DFT results

Crystal & Space group & Method & Formation enthalpy [eV/atom] \\
\hline
Li3SbS3 & R3c & PET-OMAD-S (machine-learned potential) & -0.97 \\